Calculations on a sheet of Ti2ZrMoSe8 [C2/m] (1 layer) with DFT-HSE06 yield a D(E) averaged from about 0.2 eV below to about 0.2 eV above EF of 0.176 states/eV per atom, a spin polarization near the Fermi level of 70.95 % and a maximum site-projected spin moment of 1.779 Bohr magnetons. Calculations on the (111) facet of cubic caesium hexachloroosmate (Cs2OsCl6) [No. 225] (thickness t = 11.7 Å) with TASK yield a D(E) averaged from about 0.2 eV below to about 0.2 eV above EF of 0.588 states/eV per atom, a spin polarization near the Fermi level of -100 % and a maximum site-projected spin moment of 1.661 Bohr magnetons. With SG4, we obtain for La3PtCu [C2/m] a D(E) averaged from about 0.2 eV below to about 0.2 eV above EF of 1.004 states/eV per atom. Calculations on the (110) facet of monoclinic C3N2Zr8 [No. 12] (thickness t = 11.1 Å) with DFT (LDA) yield a D(E) averaged from about 0.2 eV below to about 0.2 eV above EF of 0.724 states/eV per atom. With DFT-PBEsol, we obtain for the (10-10) surface of Ca2HfIr3 [P63/mmc] (9.8 Å film) (remark: doubtful) a D(E) averaged from about 0.2 eV below to about 0.2 eV above EF of 0.676 states/eV per atom. Calculations on monoclinic HfSSe3Ta [No. 6] with DFT (LDA) yield a D(E) averaged from about 0.2 eV below to about 0.2 eV above EF of 0.364 states/eV per atom. Calculations on W5Ag2 [C2/m] with SG4 yield a D(E) averaged from about 0.2 eV below to about 0.2 eV above EF of 0.520 states/eV per atom. Calculations on a sheet of 1T-chromium ditelluride [No. 164] (thickness of 2 layers) with DFT-PBEsol yield a D(E) averaged from about 0.2 eV below to about 0.2 eV above EF of 0.619 states/eV per atom, a spin polarization near the Fermi level of 51.10 % and a maximum site-projected spin moment of 2.670 Bohr magnetons. Calculations on tetragonal Au6NiPd [No. 139] with DFT (LDA) yield a D(E) averaged from about 0.2 eV below to about 0.2 eV above EF of 0.517 states/eV per atom. With DFT (LDA), we obtain for the (101) facet of tetragonal HfIr3Sc2 [No. 123] (thickness t = 11.9 Å) a D(E) averaged from about 0.2 eV below to about 0.2 eV above EF of 0.506 states/eV per atom. With WC, we obtain for a (110) film of CdLu (about 13 Å thick, with palladium in place of the outermost cadmium) a D(E) averaged from about 0.2 eV below to about 0.2 eV above EF of 0.695 states/eV per atom. Calculations on tetragonal C4MoTi3 [No. 139] with DFT-PBEsol yield a D(E) averaged from about 0.2 eV below to about 0.2 eV above EF of 0.295 states/eV per atom, a GH of 218.8 GPa, a Hill-averaged Young's modulus of 526.9 GPa, a C11 of 650.6 GPa, a C12 of 128.2 GPa and a C13 of 120.0 GPa. With DFT-r2SCAN, we obtain for tetragonal AgCa5 [No. 123] a D(E) averaged from about 0.2 eV below to about 0.2 eV above EF of 1.027 states/eV per atom. Calculations on hexagonal Ga3PdRh2Sc3 [No. 189] with optB88-vdW (remark: doubtful) yield a D(E) averaged from about 0.2 eV below to about 0.2 eV above EF of 0.658 states/eV per atom. Calculations on the (110) facet of cubic AgF6Te [No. 225] (thickness t = 9.1 Å) with DFT-HSE06 yield a D(E) averaged from about 0.2 eV below to about 0.2 eV above EF of 0.173 states/eV per atom. With DFT-r2SCAN, we obtain for the (11-20) surface of Ni2SnSb [P-6m2] (5.9 Å film) a D(E) averaged from about 0.2 eV below to about 0.2 eV above EF of 0.494 states/eV per atom.